- PtLaN [#131]: DFT (r2SCAN) shear modulus 38 GPa, Young's modulus (Y) 103 GPa
- Ga5CoSc(102) surface [#123], no spin: DFT (r2SCAN) specific surface energy 1.3 J/m²
- Be13Se15 [#8]: r2SCAN+rVV10 E_f -0.8 eV per atom
- InCo2CuS4 [#121]: hybrid DFT (HSE06) calculated Eg 2.6 eV